Calculated properties

crystal  symmetry  system  theory  remark  result
La₃YO₆  #8  -  r²SCAN+rVV10  doubtful  mh* (harmonic average over directions) 2.162 m₀
TaVMoO₈  #8  -  r2SCAN  -  mh* (harmonic average over directions) 2.323 m₀
Cd2MnTe3  Cm  +3% uniaxial strain along [010], other dimensions held  LDA  doubtful  mh* (harmonic average over directions) 0.620 m₀
LuTaO4  P-4m2  -  PBE  -  mh* (harmonic average over directions) 1.467 m₀
BaSnHf₂O₆  #123  -  rev-vdW-DF2  -  mh* (harmonic average over directions) 0.533 m₀
lead diselenite  #14  -  PBEsol  -  mh* (harmonic average over directions) 1.456 m₀
ordered Hf₀.₅Zr₀.₅O₂  #59  +1% uniaxial strain along [100], other dimensions held  AM05  doubtful  mh* (harmonic average over directions) 1.661 m₀
Y₂LuScO₆  #187  -  LDA  -  mh* (harmonic average over directions) 1.090 m₀
SiPCl  P1  -1.6% uniaxial strain along [001]  GLLB-SC  -  mh* (harmonic average over directions) 0.510 m₀
ordered GaP₀.₅As₀.₅  #156  +0.8% uniaxial strain along [0001]  LDA  -  mh* (harmonic average over directions) 0.169 m₀; total energy per atom referenced to zero strain 0.657 meV/atom; uniaxial stress (+ tensile, − compressive) 1.362 GPa
LaYAl₂O₆  #121  at 3 GPa  PBE  -  mh* (harmonic average over directions) 1.056 m₀
AlPN₂  -  2D slab, +0.8% biaxial strain in its plane  r2SCAN  doubtful  mh* (harmonic average over directions) 1.601 m₀
Sn₃As₄  #215  -  PBEsol  -  mh* (harmonic average over directions) 0.389 m₀
GeSi₆  #160  +2% biaxial strain in the (0001) plane  GFN1-xTB (tight binding)  -  mh* (harmonic average over directions) 0.311 m₀; total energy per atom referenced to zero strain 9.287 meV/atom; mean in-plane normal stress in the tension-positive convention 3.193 GPa
GaAlBP₃  #20  -  WC  -  mh* (harmonic average over directions) 0.310 m₀
ordered Mg₀.₃₇₅Cd₀.₂₅Zn₀.₃₇₅S  #35  -  PBE+D3(BJ)  -  mh* (harmonic average over directions) 0.497 m₀
rock-salt silver(I) chloride  #225  +1.5% uniaxial strain along [110]  LDA  doubtful  mh* (harmonic average over directions) 0.635 m₀
Sn3Si2  Cm  -  LAK  -  mh* (harmonic average over directions) 0.110 m₀
Ge₂CO₆  #21  at 5 GPa  r2SCAN  doubtful  mh* (harmonic average over directions) 2.763 m₀
aluminum orthovanadate  #119  -0.5% biaxial strain in the (100) plane  PBE  doubtful  mh* (harmonic average over directions) 1.907 m₀
CdHgCl4  C2/m  -  PBE+D3(BJ)  -  mh* (harmonic average over directions) 1.284 m₀; arithmetic mean of the Voigt and Reuss shear moduli 7.09 GPa; VRH Young's modulus 19.03 GPa
double perovskite Cs2AgSbBr6  Fm-3m  -  PBE  -  mh* (harmonic average over directions) 0.378 m₀; arithmetic mean of the Voigt and Reuss shear moduli 7.58 GPa; VRH Young's modulus 20.31 GPa; C11 32.35 GPa; C12 15.52 GPa
ZrPCl  #115  at 2 GPa  LDA  doubtful: the gap is so narrow that the bands may be inverted  mh* (harmonic average over directions) 0.871 m₀
B₄P₂AsSb  #160  -  PBE  -  mh* (harmonic average over directions) 0.299 m₀; arithmetic mean of the Voigt and Reuss shear moduli 121.3 GPa; VRH Young's modulus 278.8 GPa; C11 302.3 GPa; C12 50.85 GPa
Sc2InAlN4  R3m  +1.5% biaxial strain in the (0001) plane, other dimensions held  PBEsol  -  mh* (harmonic average over directions) 0.603 m₀; total energy per atom referenced to zero strain 7.591 meV/atom; mean in-plane normal stress in the tension-positive convention 7.537 GPa
ordered Na₀.₅Li₀.₅AgIn₂S₄  #5  +4.5% biaxial strain in the (001) plane, other dimensions held  PBEsol  -  mh* (harmonic average over directions) 0.491 m₀; total energy per atom referenced to zero strain 29.72 meV/atom; mean in-plane normal stress in the tension-positive convention 3.994 GPa
ordered Ga₀.₆₂₅Al₀.₃₇₅P₀.₅As₀.₅  #160  +2% biaxial strain in the (10-10) plane  PBEsol+D3(BJ)  -  mh* (harmonic average over directions) 0.187 m₀
Cd3In2O6  R3m  -  mBJ  -  mh* (harmonic average over directions) 1.339 m₀
SnCdZn4O6  R3  -  LDA  -  mh* (harmonic average over directions) 0.645 m₀
double perovskite MgLa₂TiO₆  -  at 3 GPa  PBE  -  mh* (harmonic average over directions) 1.173 m₀
SnGe2O6  C222  on the lattice of SnSi2O6  PBEsol  doubtful  mh* (harmonic average over directions) 3.200 m₀
YInN₂  #166  -  revTPSS  -  mh* (harmonic average over directions) 0.609 m₀